When trigonal Cl₆CsPbTl (No. 149) is calculated with DFT-r2SCAN (remark: without LO-TO splitting), the maximum zone-center phonon frequency (no LO-TO splitting) is 240 cm⁻¹. We ran SevenNet-l3i5 (machine-learned potential) on orthorhombic Ag₃Cu₂ (No. 71) (remark: without LO-TO splitting) and found that its maximum zone-center phonon frequency (no LO-TO splitting) is 175 cm⁻¹. We ran DFT-PBEsol on trigonal Be₂MgSb₂ (No. 164) (remark: without LO-TO splitting) and found that its maximum zone-center phonon frequency (no LO-TO splitting) is 428 cm⁻¹. We ran DFT-PBEsol on cubic AlIrTiW (No. 216) (remark: without LO-TO splitting) and found that its maximum zone-center phonon frequency (no LO-TO splitting) is 324 cm⁻¹. We ran r2SCAN+rVV10 on GaScSeTe2 (R-3m) (remark: without LO-TO splitting) and found that its maximum zone-center phonon frequency (no LO-TO splitting) is 235 cm⁻¹. When tetragonal AsB₂N (No. 115) ((001) biaxial strain, ε = +1.5%) is calculated with SG4 (remark: without LO-TO splitting), the maximum zone-center phonon frequency (no LO-TO splitting) is 820 cm⁻¹. When Ti3Mo2 (R-3m) is calculated with EAM (force field) (remark: without LO-TO splitting), the maximum zone-center phonon frequency (no LO-TO splitting) is 299 cm⁻¹. We ran DFT-PBEsol on tetragonal Al₂AuCuSe₄ (No. 82) (sheared by +1.12% between the [100] and [001] axes) (remark: without LO-TO splitting) and found that its maximum zone-center phonon frequency (no LO-TO splitting) is 361 cm⁻¹. We ran N12 on orthorhombic AlAs₄BIn₂ (No. 38) ((001) biaxial strain, ε = +2.25%) (remark: without LO-TO splitting) and found that its maximum zone-center phonon frequency (no LO-TO splitting) is 513 cm⁻¹. When trigonal I₆Na₂Te (No. 162) is calculated with vdW-DF3-opt1 (remark: without LO-TO splitting), the maximum zone-center phonon frequency (no LO-TO splitting) is 178 cm⁻¹. We ran DFT-r2SCAN on orthorhombic Ca₃F₂Sn (No. 63) ((001) biaxial strain, ε = +1.6%) (remark: without LO-TO splitting) and found that its maximum zone-center phonon frequency (no LO-TO splitting) is 407 cm⁻¹. We ran PBE0 on rhombohedral BaCa₂O₆Se (No. 148) ((0001) biaxial strain, ε = +1%) (remark: without LO-TO splitting) and found that its maximum zone-center phonon frequency (no LO-TO splitting) is 703 cm⁻¹. When trigonal RuTi₂ (No. 164) is calculated with MACE-MPA-0 (machine-learned potential) (remark: without LO-TO splitting), the maximum zone-center phonon frequency (no LO-TO splitting) is 268 cm⁻¹. When rhombohedral Al₂As₃In₃P₂ (No. 160) is calculated with PET-OMat-S+D3(BJ) (machine-learned potential) (remark: without LO-TO splitting), the maximum zone-center phonon frequency (no LO-TO splitting) is 424 cm⁻¹. When rhombohedral AcCsSeTe (No. 160) ([0001] axis strained uniaxially by -2.4%) is calculated with PET-OMat-S (machine-learned potential) (remark: without LO-TO splitting), the maximum zone-center phonon frequency (no LO-TO splitting) is 123 cm⁻¹. When hexagonal In₂O (No. 186) is calculated with DFT-r2SCAN (remark: without LO-TO splitting), the maximum zone-center phonon frequency (no LO-TO splitting) is 230 cm⁻¹. When monoclinic CuF₃ (No. 12) ((001) biaxial strain, ε = -2.4%) is calculated with rVV10 (remark: without LO-TO splitting), the maximum zone-center phonon frequency (no LO-TO splitting) is 484 cm⁻¹. We ran PET-OMat-S (machine-learned potential) on orthorhombic Fe₅Sn (No. 65) (remark: without LO-TO splitting) and found that its maximum zone-center phonon frequency (no LO-TO splitting) is 294 cm⁻¹. When Ba3BeN2S (P4/mmm) is calculated with DFT-PBEsol (remark: without LO-TO splitting), the maximum zone-center phonon frequency (no LO-TO splitting) is 1128 cm⁻¹. We ran rVV10 on trigonal S₅SeSn₂Zr (No. 156) ((0001) biaxial strain, ε = -1.6%) (remark: without LO-TO splitting) and found that its maximum zone-center phonon frequency (no LO-TO splitting) is 337 cm⁻¹. When MoAl5 (P6322) is calculated with PET-OMAD-S (machine-learned potential) (remark: without LO-TO splitting), the maximum zone-center phonon frequency (no LO-TO splitting) is 393 cm⁻¹. We ran DFT-PBEsol on tetragonal Cd₂RuTi₃ (No. 123) (remark: without LO-TO splitting) and found that its maximum zone-center phonon frequency (no LO-TO splitting) is 289 cm⁻¹. We ran DFT-PBEsol on Ra2CdSeO6 (Fm-3m) (remark: without LO-TO splitting) and found that its maximum zone-center phonon frequency (no LO-TO splitting) is 625 cm⁻¹. We ran DFT-PBEsol on tetragonal F₄K₂Zn (No. 139) (remark: without LO-TO splitting) and found that its maximum zone-center phonon frequency (no LO-TO splitting) is 423 cm⁻¹. We ran DFT-r2SCAN on rhombohedral Cd₃HgTe₄ (No. 160) ([1-100] axis strained uniaxially by +2.25%) (remark: without LO-TO splitting) and found that its maximum zone-center phonon frequency (no LO-TO splitting) is 153 cm⁻¹. When monoclinic GaIn₂N₄Sc (No. 8) ((100) biaxial strain, ε = -1%) is calculated with DFT-r2SCAN (remark: without LO-TO splitting), the maximum zone-center phonon frequency (no LO-TO splitting) is 633 cm⁻¹. We ran DFT-PBEsol on trigonal AlBGaP₃ (No. 156) (remark: without LO-TO splitting) and found that its maximum zone-center phonon frequency (no LO-TO splitting) is 705 cm⁻¹. When BaTa2O6 (P4/mmm) (on the lattice of SrTa2O6) is calculated with MACE-MPA-0 (machine-learned potential) (remark: without LO-TO splitting), the maximum zone-center phonon frequency (no LO-TO splitting) is 942 cm⁻¹. When tetragonal Au₂Mo₃ (No. 139) is calculated with DFT-r2SCAN (remark: without LO-TO splitting), the maximum zone-center phonon frequency (no LO-TO splitting) is 270 cm⁻¹. When Hf3TiC4 (P4/mmm) is calculated with PET-MAD-S 1.6 (machine-learned potential) (remark: without LO-TO splitting), the maximum zone-center phonon frequency (no LO-TO splitting) is 693 cm⁻¹. We ran PET-MAD-S 1.6 (machine-learned potential) on cubic TaV₃ (No. 225) (remark: without LO-TO splitting) and found that its maximum zone-center phonon frequency (no LO-TO splitting) is 235 cm⁻¹. When rhombohedral Ba₂PdRh (No. 160) ([1-100] axis strained uniaxially by +0.75%) is calculated with DFT-PBEsol (remark: without LO-TO splitting), the maximum zone-center phonon frequency (no LO-TO splitting) is 218 cm⁻¹.